Calculated properties

## model SiOCH: methylated a-SiO$_2$, 2.8 Si-CH$_3$ nm⁻², 1.4 OH nm⁻², reaction O-H* + SiH2I2 → O-SiH2I* + HI, lateral cell area 1.45 nm², under 10 Pa of gas
transition-state theory on ωB97M-V//r2SCAN+rVV10 results
remark: r2SCAN+rVV10 missed its lab check on sticking probabilities; one patch of a glass that a learned potential made; the slab may have a lower form
log10 of the net rate per site in s⁻¹ at 150 °C, ignoring competing reactions: -6.0
log10 of the net rate per site in s⁻¹ at 250 °C, ignoring competing reactions: -5.2
log10 of the net rate per site in s⁻¹ at 350 °C, ignoring competing reactions: -4.7
log10 of the net rate per site in s⁻¹ at 450 °C, ignoring competing reactions: -4.2

## bare Ru(0001), reaction Ru(tmm)(CO)3 → Ru(tmm)(CO)2* + CO* (Ru(tmm)(CO)3 = tricarbonyl(trimethylenemethane)ruthenium) at a full inhibitor layer of pentanenitrile (bound by BuCN → C5H8N* + ½ H2; 2.5 per nm²), 1.57 nm² cell, gas at 10 Pa
transition-state theory on optB88-vdW//r2SCAN+rVV10 results
remark: not checked against measurements; from a constrained structure, not a true saddle; the inhibitors move aside, over an unknown barrier; the product can fall back, so it assumes a further step that takes 1 s; the top may be a constrained point on the way into the layer; with estimated vibrations
log10 of the net rate per site in s⁻¹ at 150 °C, ignoring competing reactions: -7.8
log10 of the net rate per site in s⁻¹ at 250 °C, ignoring competing reactions: -8.9
log10 of the net rate per site in s⁻¹ at 350 °C, ignoring competing reactions: -9.8

## bare W(110), reaction HfCp(NMe2)3 → Hf(C5H5)(NMe2)2* + NMe2* (HfCp(NMe2)3 = (cyclopentadienyl)tris(dimethylamido)hafnium) at a full inhibitor layer of pyrrole (bound by pyrrole → C4H4N* + ½ H2; 4.7 per nm²), 1.48 nm² cell, gas at 10 Pa
transition-state theory on optB88-vdW//r2SCAN+rVV10 results
remark: not checked against measurements; a structure isn't fully relaxed; from a constrained structure, not a true saddle; the final products' energy is unknown; with estimated vibrations
log10 of the net rate per site in s⁻¹ at 150 °C, ignoring competing reactions: -54.6
log10 of the net rate per site in s⁻¹ at 250 °C, ignoring competing reactions: -45.5
log10 of the net rate per site in s⁻¹ at 350 °C, ignoring competing reactions: -39.3

## amorphous HfO2 with 6.7 OH per nm², reaction MoO2Cl2 → MoO2Cl* + Cl* at a full inhibitor layer of aniline (bound by aniline + OH* → C6H6N* + H2O; 4.2 per nm²), 1.19 nm² cell, gas at 10 Pa
transition-state theory on rev-vdW-DF2//r2SCAN+rVV10 results
remark: not checked against measurements; an unconfirmed saddle; in the adsorbed product the ligand only bridges to the surface; one patch of a glass that a learned potential made; the product can fall back, so it assumes a further step that takes 1 s; with estimated vibrations
log10 of the net rate per site in s⁻¹ at 250 °C, ignoring competing reactions: -19.9
log10 of the net rate per site in s⁻¹ at 400 °C, ignoring competing reactions: -18.5
log10 of the net rate per site in s⁻¹ at 550 °C, ignoring competing reactions: -17.6

## amorphous TiO2 with 4.1 OH per nm², reaction O-H* + Hf(OtBu)4 → O-Hf(OtBu)3* + tBuOH (Hf(OtBu)4 = tetrakis(tert-butoxo)hafnium), 1.46 nm² cell, gas at 10 Pa
transition-state theory on optB88-vdW//r2SCAN+rVV10 results
remark: r2SCAN+rVV10 missed its lab check on sticking probabilities; an upper limit; crowded by its periodic images; no saddle was found; one patch of a glass that a learned potential made; the path is probably at a poor site
log10 of the net rate per site in s⁻¹ at 150 °C, ignoring competing reactions: 2.4
log10 of the net rate per site in s⁻¹ at 250 °C, ignoring competing reactions: 4.0
log10 of the net rate per site in s⁻¹ at 350 °C, ignoring competing reactions: 4.0
log10 of the net rate per site in s⁻¹ at 450 °C, ignoring competing reactions: 4.0

## amorphous Si$_3$N$_4$, surface groups: 4.3 NH$_2$/nm² + 4.3 NH/nm², reaction Mo(cht)(CO)3 → Mo(cht)(CO)2* + CO (Mo(cht)(CO)3 = tricarbonyl(cycloheptatriene)molybdenum) at a full inhibitor layer of butanal (bound by butanal → C4H8O*; 0.9 per nm²), lateral cell area 1.16 nm², under 10 Pa of gas
transition-state theory on optB88-vdW//r2SCAN+rVV10 results
remark: not checked against measurements; an unconfirmed saddle; its edge-sharing tetrahedra may be unusually reactive; one patch of a glass that a learned potential made; the slab has a lower form; with estimated vibrations
log10 of the net rate per site in s⁻¹ at 150 °C, ignoring competing reactions: -5.7
log10 of the net rate per site in s⁻¹ at 250 °C, ignoring competing reactions: -4.9
log10 of the net rate per site in s⁻¹ at 350 °C, ignoring competing reactions: -4.4

## a-Al$_2$O$_3$ (7.2 OH/nm²), reaction O-[C4H12NSi]* + AlMe3 → O-AlMe2* + [C4H12NSi]Me (AlMe3 = trimethylaluminium) at a full inhibitor layer of bis(dimethylamino)dimethylsilane (bound by SiMe2(NMe2)2 + H* → SiC4H12N* + C2H7N; 1.8 per nm²), lateral cell area 1.11 nm², under 10 Pa of gas
transition-state theory on rev-vdW-DF2//r2SCAN+rVV10 results
remark: not checked against measurements; from a constrained structure, not a true saddle; one patch of a glass that a learned potential made; the slab has a lower form; with estimated vibrations
log10 of the net rate per site in s⁻¹ at 150 °C, ignoring competing reactions: -9.9
log10 of the net rate per site in s⁻¹ at 250 °C, ignoring competing reactions: -7.1
log10 of the net rate per site in s⁻¹ at 350 °C, ignoring competing reactions: -6.3

## hydroxylated monoclinic ZrO2(-111), with 4.5 bridging OH per nm², reaction Ru(chd)(CO)3 → Ru(chd)(CO)2* + CO (Ru(chd)(CO)3 = tricarbonyl(1,3-cyclohexadiene)ruthenium), 1.33 nm² cell, gas at 10 Pa
transition-state theory on ωB97M-V//r2SCAN+rVV10 results
remark: r2SCAN+rVV10 missed its lab check on sticking probabilities
log10 of the net rate per site in s⁻¹ at 150 °C, ignoring competing reactions: -9.2
log10 of the net rate per site in s⁻¹ at 250 °C, ignoring competing reactions: -7.8
log10 of the net rate per site in s⁻¹ at 350 °C, ignoring competing reactions: -6.8
log10 of the net rate per site in s⁻¹ at 450 °C, ignoring competing reactions: -6.0

## pristine (100) surface of TiN, reaction [C2H3O2]* + Mo(MeCp)(CO)2(NO) → [C2H3O2]Mo(MeCp)(CO)(NO)* + CO (Mo(MeCp)(CO)2(NO) = dicarbonyl(methylcyclopentadienyl)(nitrosyl)molybdenum) at a full inhibitor layer of acetic acid (bound by AcOH → C2H3O2* + ½ H2; 5.6 per nm²), lateral cell area 1.78 nm², under 10 Pa of gas
transition-state theory on r2SCAN+rVV10 results
remark: not checked against measurements; a higher saddle may lie on the way; an unconfirmed saddle; other bonds change too; with estimated vibrations
log10 of the net rate per site in s⁻¹ at 150 °C, ignoring competing reactions: -24.1
log10 of the net rate per site in s⁻¹ at 250 °C, ignoring competing reactions: -20.2
log10 of the net rate per site in s⁻¹ at 350 °C, ignoring competing reactions: -17.5

## bare molybdenum(110), reaction Mo(NtBu)2(NMe2)2 → Mo(NtBu)(NMe2)2* + NtBu* (Mo(NtBu)2(NMe2)2 = bis(tert-butylimido)bis(dimethylamido)molybdenum) at a full inhibitor layer of pyridine (bound by pyridine → C5H4N* + ½ H2; 4.6 per nm²), less one molecule per cell,, lateral cell area 1.54 nm², under 10 Pa of gas
transition-state theory on r2SCAN+rVV10 results
remark: not checked against measurements; from a constrained structure, not a true saddle; its electronic state is in doubt; the final products' energy is unknown; the inhibitors move aside, over an unknown barrier; with estimated vibrations
log10 of the net rate per site in s⁻¹ at 150 °C, ignoring competing reactions: -52.5
log10 of the net rate per site in s⁻¹ at 250 °C, ignoring competing reactions: -43.7
log10 of the net rate per site in s⁻¹ at 350 °C, ignoring competing reactions: -37.7

## bare Cu(111), reaction RuO4 → RuO4* (between the inhibitors) at a full inhibitor layer of aniline (bound by aniline → C6H6N* + ½ H2; 5.4 per nm²), less one molecule per cell,, 1.48 nm² cell, gas at 10 Pa
transition-state theory on r2SCAN+rVV10 results
remark: not checked against measurements; from a constrained structure, not a true saddle; the adsorbed precursor is ionized, so this holds only at about one per cell; the top may be a constrained point on the way into the layer; with estimated vibrations
log10 of the net rate per site in s⁻¹ at 150 °C, ignoring competing reactions: -3.0
log10 of the net rate per site in s⁻¹ at 250 °C, ignoring competing reactions: -2.3
log10 of the net rate per site in s⁻¹ at 350 °C, ignoring competing reactions: -1.8